Calculated properties

| Crystal | Symmetry | Functional | Energy of formation [eV/atom] |
|---|---|---|---|
| lithiotantite (Ta₃LiO₈) | - | DFT-r2SCAN | -3.04 |
| orthorhombic InSc₃O₂ | No. 59 | DFT-r2SCAN | -2.30 |
| hexagonal Ir₃LaGe₂ | No. 191 | DFT-r2SCAN | -0.73 |
| GaAlO2 | Ima2 | DFT-r2SCAN | -2.21 |